DFT results

When NiO (space group Fm-3m) is calculated with PBEsol+U (remark: on the crystal relaxed again in that, with a U of 6.2 eV on Ni), the electronic permittivity is 5.80. In experiments on it, the electronic permittivity is 5.4.